First-principles data

With PBEsol+D3, we obtain for triclinic C<sub>5</sub>H<sub>4</sub>P<sub>2</sub>O<sub>3</sub>Te<sub>2</sub> [P-1, No. 2] a hole effective mass m<sub>h</sub>* harmonically averaged over directions of 1.263 m₀.
With DFT (r2SCAN), we obtain for tetragonal MgZn<sub>4</sub>SSe<sub>4</sub> [I-4m2, No. 119] a hole effective mass m<sub>h</sub>* harmonically averaged over directions of 0.364 m₀.